DFT results

Q: What does r2SCAN meta-GGA give for a (101)-oriented ST12 Ge surface (Ge termination above 2 Ge)?
A: The energy of occupied surface states above the valence band maximum is 0.21 eV, the bulk CBM minus lowest unoccupied surface-state energy is 0.19 eV and the azimuthally averaged tensile surface stress is 0.8 N/m.

Task: estimate the r2SCAN meta-GGA result for a random substitutional alloy of (ScxGd1−x)2O3 (x = 0.75) (space group Ia-3, No. 206).
Answer: enthalpy of mixing 33.1 meV atom⁻¹, solid-solution interaction parameter W 0.441 eV per shared site, net magnetic spin moment μ_spin 0.00 Bohr magnetons per atom, crystallographic density Dx 5.03 g/cm3 and excess volume relative to Vegard's law 0.1 %

Q: What does r2SCAN+rVV10 with HSE06 band edges give for a Se atom occupying a Br lattice site (Se_Br) in triclinic Y6PdBr10 (space group P-1, No. 2) (Wyckoff position 2i (0.45, 0.82, 0.09), at the chemical potential limit that most favours the defect) (remark: further charges may be stable)?
A: The defect formation energy with EF halfway between the VBM and CBM is 0.18 eV.

Task: estimate the HSE06 hybrid DFT result for a (010)-oriented orthorhombic La2CuScTe5 surface (space group Cmc21, No. 36) (Te termination above ScTe, from the bulk band edges).
Answer: electron affinity (EA) 4.31 eV

Task: estimate the r2SCAN meta-GGA result for the (20-21) surface of Ge3SiO8 (space group P3221) (ending in O over 3 O).
Answer: energy of occupied surface states above the valence band maximum 1.66 eV, bulk CBM minus lowest unoccupied surface-state energy 0.24 eV and azimuthally averaged tensile surface stress 1.7 N/m

Q: What does r2SCAN meta-GGA give for a (10-10)-oriented hexagonal TiW2AlC2 surface (space group P63/mmc, No. 194) (0.5 Al (out of TiAl) termination above W (out of WC), C (out of WC), TiAl0.5 (out of TiAl) and WC)?
A: The E_surf is 2.03 J/m².

Q: What does HSE06 hybrid DFT give for Mg on Ga's site in Ga3AlO6 (space group R-3) (site 6c at 0 0 0.18) (remark: further charges may be stable)?
A: The charge-state transition level (2+/1+) referenced to the VBM is 0.42 eV, the charge-state transition level (2+/1+) under the CBM is 4.86 eV, the charge-state transition level (1+/1-) referenced to the VBM is 0.80 eV and the charge-state transition level (1+/1-) under the CBM is 4.49 eV.

Q: What does r2SCAN with HSE06 band edges give for a Co atom occupying a Sn lattice site (Co_Sn) in orthorhombic Cu2CdSnSe2S2 (space group Fmm2, No. 42) (at the chemical potential limit most favorable to the defect)?
A: The energy of formation for net charge -1 with the electron chemical potential at the VBM is 1.50 eV and the energy of formation for net charge -2 with the electron chemical potential at the VBM is 2.40 eV.

Q: What does r2SCAN with HSE06 band edges give for a H interstitial defect (H_i) in monoclinic AlNbO4 (at the chemical potential limit most favorable to the defect)?
A: The defect formation energy with EF halfway between the VBM and CBM is -0.26 eV.

Task: estimate the r2SCAN meta-GGA result for a random substitutional alloy of CoGa1−xZrx (x = 0.767) (space group Pm-3m, No. 221).
Answer: E_f -0.30 eV/atom

Task: estimate the r2SCAN+rVV10 result for monoclinic V7S12 (space group C2/m, No. 12).
Answer: E_f -1.14 eV/atom

Q: What does r2SCAN meta-GGA give for a (100)-oriented tetragonal PdPtAgZn surface (space group P4mm, No. 99) (a half-occupied layer of PdPt termination above AgZn)?
A: The electron work function is 4.44 eV.

Q: What does r2SCAN meta-GGA give for a (110)-oriented rock-salt HfC surface (a half-occupied layer of HfC termination above HfC)?
A: The electron work function is 3.87 eV.
Measurements on HfC (Fm-3m) find a work function of 3.47 eV (298 K).

Q: What does r2SCAN meta-GGA give for the (010) surface of La3SiN4F (space group Pnma) (ending in La over N)?
A: The bulk CBM minus lowest unoccupied surface-state energy is 0.71 eV and the azimuthally averaged tensile surface stress is 2.2 N/m.

Task: estimate the HSE06 hybrid DFT result for a (001)-oriented tetragonal Ba2SrWO6 surface (space group I4/m, No. 87) (O termination above 2 Ba, from the bulk band edges).
Answer: VBM depth below vacuum 5.01 eV

Q: What does r2SCAN with HSE06 band edges give for B vacancy in Zn4B6O13 (space group I-43m) (in the growth that favours it most)?
A: The energy of formation for net charge +1 with the electron chemical potential at the VBM is 4.33 eV, the energy of formation for net charge 0 with the electron chemical potential at the VBM is 6.16 eV, the energy of formation for net charge -1 with the electron chemical potential at the VBM is 8.53 eV, the energy of formation for net charge -2 with the electron chemical potential at the VBM is 11.40 eV and the energy of formation for net charge -3 with the electron chemical potential at the VBM is 15.22 eV.